{"compound": "reaction SiClN(C(CH3)(NCH3))(CH3)* → Me-amd* + SiCl* on Sc/Si-terminated ScSi(010) (axes c < a < b)", "system": "Me-amd: N,N'-dimethylacetamidinate", "method": "RPBE//rev-vdW-DF2", "remark": "not checked against measurements; the program warned about an electronic state; a bond is so stretched that an adsorbate may be little more than its pieces", "reaction energy (each species adsorbed separately) [eV]": -1.43}
{"compound": "ordered Hf₀.₅Zr₀.₅O₂", "space_group": "Pc", "system": "Sb substituting for Hf, an ordered alloy, in its lowest form at each charge", "method": "DD-r²SCAN", "remark": "not checked against measurements", "relaxation volume (charge -1, Fermi level at the valence band top) [Å³]": 9.6, "relaxation volume (charge -1, Fermi level at the conduction band bottom) [Å³]": 7.4, "slope of the formation energy with tensile biaxial strain in the (001) plane (charge -1, Fermi level at the valence band top) [meV/%]": -216, "slope of the formation energy with tensile strain under uniaxial stress along [100] (charge -1, Fermi level at the valence band top) [meV/%]": -53}
{"compound": "gas-phase reaction Al(iPr-amd)(CH3)2 → Al(CH3)3 + CH3CH(CH3)NCNCH(CH3)CH3", "system": "iPr-amd: N,N'-diisopropylacetamidinate", "method": "ωB97M-V//PBE0-D3(BJ)", "remark": "this method missed its lab check on main-group barriers; the saddle lies below the separated products; a bond opens before this saddle, over an unknown barrier", "activation enthalpy at 298 K (one step) [kJ/mol]": 252.6}
{"compound": "dissociation of adsorbed CH₂CH₂OH into adsorbed CH₂CHOH and H on Cu(111)", "method": "rev-vdW-DF2", "remark": "this method missed its lab check", "activation barrier from the adsorbed reactant [eV]": 0.90}
{"compound": "silicon (Si)", "system": "Pt interstitial, neutral, 1e20 defects/cm³", "method": "HSE06 (partly with r²SCAN force constants) + T-matrix and Boltzmann transport", "remark": "the same calculation in r2SCAN missed its lab check; from a small supercell, whose images affect the defect strongly; rough, as an atom is too loosely held to be harmonic", "mean phonon-defect scattering rate (1 THz) [ns⁻¹]": 1.5, "mean phonon-defect scattering rate (1.5 THz) [ns⁻¹]": 23, "mean phonon-defect scattering rate (2 THz) [ns⁻¹]": 620, "mean phonon-defect scattering rate (3 THz) [ns⁻¹]": 51, "mean phonon-defect scattering rate (4 THz) [ns⁻¹]": 100, "mean phonon-defect scattering rate (6 THz) [ns⁻¹]": 130}
{"compound": "HfO₂ in space group Pca2₁ (No. 29)", "system": "clamped to the polar phase's (111) plane at +2% biaxial strain, in its own lowest orientation", "method": "r2SCAN meta-GGA", "remark": "not checked against measurements", "energy relative to the polar Pca21 film [meV per formula unit]": 0.0}
{"compound": "clean Ru(0001) surface", "system": "reaction [C4H9S]* + Hf(OiPr)4 → OiPr* + [C4H9S]Hf(OiPr)3 (Hf(OiPr)4 = tetraisopropoxohafnium) at a full inhibitor layer of butanethiol (bound by BuSH → C4H9S* + ½ H2; 5.7 per nm²), 1.57 nm² cell, gas at 10 Pa", "method": "transition-state theory on r²SCAN+rVV10", "remark": "not checked against measurements; a structure isn't fully relaxed; a surface atom is drawn up, over an unknown barrier; an inhibitor lifts off the surface, over an unknown barrier; from a constrained structure, not a true saddle; with estimated vibrations", "log10 of the prefactor of the reaction from the adsorbed state in s⁻¹ (250 °C)": 11.4, "log10 of the rate constant of the reaction from the adsorbed state in s⁻¹ (250 °C)": -54.4}
{"compound": "surface decomposition of N(CH₃)₂* to CH₃NCH₂* + H* on the Si termination of tetragonal-phase WSi₂(112)", "method": "rev-vdW-DF2", "remark": "not checked against measurements; the surface itself rearranges", "reaction energy (each species adsorbed separately) [eV]": 0.25}
{"compound": "interstitial Mo in amorphous Nb₂O₅", "system": "charge +3, mean over cells' lowest sites", "method": "r2SCAN meta-GGA", "remark": "this method missed its lab check; a learned potential made the glass", "distance from Mo to its nearest atom [Å]": 1.96}
{"compound": "α-quartz silica", "system": "Be substituting for Si, charge -1, spin 1/2, about C1 symmetry, nucleus: O with 2 Si at 1.61 to 1.63 Å, 4.8 Å from the atom with the most spin", "method": "HSE06 hybrid DFT", "isotropic ¹⁷O hyperfine coupling a [MHz]": -7.95, "axial ¹⁷O hyperfine coupling b (A∥ = a + 2b) [MHz]": -3.91, "quadrupole coupling eQVzz/h of ¹⁷O [MHz]": -5.60, "field-gradient asymmetry η": 0.09, "net spin on the atom (in its Voronoi cell) [electrons]": 0.021, "net s spin on the atom (in its PAW sphere) [electrons]": 0.001}
{"compound": "amorphous InGaZnO_x (In/Ga/Zn molar ratio 4/2/3)", "system": "In atom (bonded to 5 O at 2.04 to 2.20 Å), defect-free, quenched sample 3", "method": "HSE06 on r²SCAN geometries", "remark": "such values missed their lab check, which had only other elements; a learned potential made the glass", "quadrupole coupling C_Q of ¹¹⁵In [MHz]": -213}
{"compound": "gas-phase dissociative electron attachment e⁻ + AlCl3(py) → AlCl2(py)⁻ (as loosely held pieces) + Cl", "system": "py: pyridine", "method": "ωB97M-V//ωB97X-D3(BJ)", "remark": "not checked against measurements; a ground state's spin is unsure", "thermochemical threshold energy at 0 K [eV]": 3.93}
{"compound": "reaction NH3* + Cl* → NH2* + HCl* on Mo/Si-terminated tetragonal MoSi2(110)", "method": "RPBE//rev-vdW-DF2", "activation barrier from the separately adsorbed reactants [eV]": 1.67}
{"compound": "β-Si3N4(0001) with 6.0 Si-H and 6.0 NH per nm²", "system": "Mo(CO)6 adsorbed, 1.50 nm² cell", "method": "r²SCAN+rVV10", "remark": "not checked against measurements", "molecular adsorption energy (negative if bound) [eV]": -0.47}
{"compound": "GeF₃ + F⁺ + 2e⁻ channel in the electron ionization of gas-phase GeF₄", "method": "CCSD(T)//ωB97X-D3(BJ)", "remark": "not checked against measurements", "thermochemical threshold energy at 0 K [eV]": 22.76}
{"compound": "otherwise H-covered 4H-SiC(0001) with bilayer steps", "system": "reaction PH2* → PH* + H* (decomposition of an adsorbed fragment; the group's H moves to a surface C atom that is two bonds from its site) at two neighbouring atoms of a step's edge (C-PH2 and bare C), 2.62 nm² cell", "method": "r²SCAN+rVV10", "zero-point correction to the activation barrier (from the start of the path) [eV]": -0.10, "zero-point correction to the reaction energy [eV]": 0.04}
{"compound": "a-InGaZnO₄ model prepared by cooling at 3 K/ps", "system": "O atom (neighbours Ga at 1.90 Å (which has 4 O), In at 2.20 Å (7 O), In at 2.21 Å (6 O), In at 2.57 Å (6 O); 3.27 Å from the defect) at an O vacancy (charge 0; the missing O was bonded to 2 Ga and 1 Zn; nearest metals Ga at 1.4 Å, Zn at 1.4 Å, Ga at 2.1 Å, Zn at 3.5 Å and Zn at 3.6 Å)", "method": "LAK ΔSCF on r²SCAN geometries", "remark": "not checked against measurements; a learned potential made the glass", "core-level O 1s binding-energy shift (relative to its element's mean in the defect-free film) [eV]": -0.51}
{"compound": "H_i point defect near the interface of a-HfO₂ on a-InGaZn₄O₇", "system": "1.1 Å into the amorphous InGaZn4O7 from interface 1, bonded to 1 O at charge +1, bonded to 1 Hf + 1 Zn at charge -1", "method": "HSE06 hybrid DFT", "remark": "one site in one model", "net spin moment (charge state +1) [μB]": 0.00, "length of the H atom's shortest bond, to O (charge state +1) [Å]": 0.968, "intrinsic atomic orbital (IAO) charge of the H atom (charge state +1) [e]": 0.34}
{"compound": "COOH* → CO* + OH* on Mo(321)", "method": "optB88-vdW//rev-vdW-DF2", "remark": "the same calculation in rev-vdW-DF2 missed its lab check", "activation barrier from the adsorbed reactant [eV]": 0.47}
{"compound": "Cl/CoSi(100) adlayer system with atomic Cl on the mixed Co/Si termination", "system": "1.17 nm² cell", "method": "rev-vdW-DF2", "remark": "not checked against measurements; the surface itself rearranges", "mean formation energy per adsorbate (8.5 per nm², against Cl2(g)) [eV]": -1.69, "mean formation energy per adsorbate (10.2 per nm², against Cl2(g)) [eV]": -1.52, "mean formation energy per adsorbate (11.1 per nm², against Cl2(g)) [eV]": -1.39, "mean formation energy per adsorbate (13.7 per nm², against Cl2(g)) [eV]": -1.08}
{"compound": "electron-induced dipolar dissociation of gaseous SeO(OH)₂ into O⁻ and Se(OH)₂⁺", "method": "PBE0-D3(BJ)//ωB97X-D3(BJ)", "remark": "not checked against measurements", "thermochemical threshold energy at 0 K [eV]": 11.37}
{"compound": "zinc-blende SiGe", "space_group": "F-43m", "system": "Pd on Si's site, an ordered alloy, in its lowest form at each charge", "method": "DD-r²SCAN", "remark": "the same atoms are lower as another defect; the spin is unsure; not checked against measurements", "transition level above valence band (0/-1) [eV]": 0.71, "pressure coefficient of the transition level's height above the valence band (0/-1) [meV/GPa]": 3, "pressure coefficient of the transition level's depth below the conduction band (0/-1) [meV/GPa]": -19}
{"compound": "zirconium disilicide (ZrSi₂)", "space_group": "Cmcm", "system": "(130) surface, outer planes as cut: Si/Zr/Si/Si at depths of 0.0/0.2/0.3/1.2 Å, axes: 3.7 × 14.8 × 3.7 Å", "method": "RPBE//rev-vdW-DF2", "remark": "not checked against measurements", "work function [eV]": 4.06, "measured": "ZrSi2 (Cmcm): work function 3.95 eV"}
{"compound": "amorphous In-Ga-Zn oxide (In:Ga:Zn = 1:4:1)", "system": "O atom (bonded to 3 Ga and 1 Zn at 1.93 to 2.10 Å), defect-free, quenched sample 2", "method": "r2SCAN meta-GGA", "remark": "such values missed their lab check; a learned potential made the glass", "quadrupole coupling C_Q of ¹⁷O [MHz]": 2.64, "field-gradient asymmetry η": 0.63}